First-principles data

formula; space group; functional; result
orthorhombic PdTe2Se4; No. 65; r2SCAN+rVV10; "interband part of Im ε(ω) at a photon energy of 3 eV 7.9; interband part of Im ε(ω) at a photon energy of 5 eV 2.0"
Sc3CSb; Cmcm; DFT-r2SCAN; "interband part of Im ε(ω) at a photon energy of 0.5 eV 20; interband part of Im ε(ω) at a photon energy of 0.75 eV 19; interband part of Im ε(ω) at a photon energy of 1 eV 14; interband part of Im ε(ω) at a photon energy of 1.25 eV 11; interband part of Im ε(ω) at a photon energy of 1.5 eV 9.3; interband part of Im ε(ω) at a photon energy of 2 eV 11"
BaPt4Ge; C2/m; DFT-r2SCAN; "interband part of Im ε(ω) at a photon energy of 3 eV 13; interband part of Im ε(ω) at a photon energy of 5 eV 6.1"
cubic ordered Hf0.5Ti0.5Ni2; No. 216; DFT-r2SCAN; "interband part of Im ε(ω) at a photon energy of 0.5 eV 66; interband part of Im ε(ω) at a photon energy of 0.75 eV 53; interband part of Im ε(ω) at a photon energy of 1 eV 59; interband part of Im ε(ω) at a photon energy of 1.25 eV 70; interband part of Im ε(ω) at a photon energy of 1.5 eV 52; interband part of Im ε(ω) at a photon energy of 2 eV 27"
monoclinic NbZr2Ca3N6; No. 12; DFT-r2SCAN; "interband part of Im ε(ω) at a photon energy of 0.5 eV 2.4; interband part of Im ε(ω) at a photon energy of 0.75 eV 0.90; interband part of Im ε(ω) at a photon energy of 1 eV 0.51; interband part of Im ε(ω) at a photon energy of 1.25 eV 0.16; interband part of Im ε(ω) at a photon energy of 1.5 eV 0.06; interband part of Im ε(ω) at a photon energy of 2 eV 0.33"
Sc2InGa2; P4/mbm; DFT-r2SCAN; "interband part of Im ε(ω) at a photon energy of 0.5 eV 39; interband part of Im ε(ω) at a photon energy of 0.75 eV 37; interband part of Im ε(ω) at a photon energy of 1 eV 35; interband part of Im ε(ω) at a photon energy of 1.25 eV 26; interband part of Im ε(ω) at a photon energy of 1.5 eV 20; interband part of Im ε(ω) at a photon energy of 2 eV 19"
monoclinic Sn2Au3Sb2; No. 12; r2SCAN+rVV10; "interband part of Im ε(ω) at a photon energy of 0.5 eV 74; interband part of Im ε(ω) at a photon energy of 0.75 eV 70; interband part of Im ε(ω) at a photon energy of 1 eV 56; interband part of Im ε(ω) at a photon energy of 1.25 eV 43; interband part of Im ε(ω) at a photon energy of 1.5 eV 34; interband part of Im ε(ω) at a photon energy of 2 eV 26"
SrNiSn2; Cmcm; DFT-r2SCAN; "interband part of Im ε(ω) at a photon energy of 3 eV 11; interband part of Im ε(ω) at a photon energy of 5 eV 6.8"
Ta2MnFe3; R-3m; DFT-r2SCAN; "interband part of Im ε(ω) at a photon energy of 0.5 eV 41; interband part of Im ε(ω) at a photon energy of 0.75 eV 37; interband part of Im ε(ω) at a photon energy of 1 eV 44; interband part of Im ε(ω) at a photon energy of 1.25 eV 40; interband part of Im ε(ω) at a photon energy of 1.5 eV 38; interband part of Im ε(ω) at a photon energy of 2 eV 34"
monoclinic ZnCoZr3; No. 12; DFT-r2SCAN; "interband part of Im ε(ω) at a photon energy of 0.5 eV 85; interband part of Im ε(ω) at a photon energy of 0.75 eV 62; interband part of Im ε(ω) at a photon energy of 1 eV 46; interband part of Im ε(ω) at a photon energy of 1.25 eV 38; interband part of Im ε(ω) at a photon energy of 1.5 eV 34; interband part of Im ε(ω) at a photon energy of 2 eV 23"
hexagonal Sn3Pd2IrLa3; No. 189; DFT-r2SCAN; "interband part of Im ε(ω) at a photon energy of 0.5 eV 17; interband part of Im ε(ω) at a photon energy of 0.75 eV 10; interband part of Im ε(ω) at a photon energy of 1 eV 17; interband part of Im ε(ω) at a photon energy of 1.25 eV 20; interband part of Im ε(ω) at a photon energy of 1.5 eV 22; interband part of Im ε(ω) at a photon energy of 2 eV 21"
tetragonal MnNbHf2; No. 123; DFT-r2SCAN; "interband part of Im ε(ω) at a photon energy of 3 eV 13; interband part of Im ε(ω) at a photon energy of 5 eV 11"
L21 SnCuNi2; -; DFT-r2SCAN; "interband part of Im ε(ω) at a photon energy of 0.5 eV 4.8; interband part of Im ε(ω) at a photon energy of 0.75 eV 2.9; interband part of Im ε(ω) at a photon energy of 1 eV 7.4; interband part of Im ε(ω) at a photon energy of 1.25 eV 12; interband part of Im ε(ω) at a photon energy of 1.5 eV 9.7; interband part of Im ε(ω) at a photon energy of 2 eV 9.1"
ZrPdPtAl; F-43m; DFT-r2SCAN; "interband part of Im ε(ω) at a photon energy of 0.5 eV 42; interband part of Im ε(ω) at a photon energy of 0.75 eV 53; interband part of Im ε(ω) at a photon energy of 1 eV 41; interband part of Im ε(ω) at a photon energy of 1.25 eV 19; interband part of Im ε(ω) at a photon energy of 1.5 eV 11; interband part of Im ε(ω) at a photon energy of 2 eV 11"
tetragonal IrRh3Y2P4; No. 115; DFT-r2SCAN; "interband part of Im ε(ω) at a photon energy of 3 eV 14; interband part of Im ε(ω) at a photon energy of 5 eV 8.1"
monoclinic Mo8W2Nb; No. 12; DFT-r2SCAN; "interband part of Im ε(ω) at a photon energy of 0.5 eV 38; interband part of Im ε(ω) at a photon energy of 0.75 eV 22; interband part of Im ε(ω) at a photon energy of 1 eV 24; interband part of Im ε(ω) at a photon energy of 1.25 eV 25; interband part of Im ε(ω) at a photon energy of 1.5 eV 29; interband part of Im ε(ω) at a photon energy of 2 eV 29"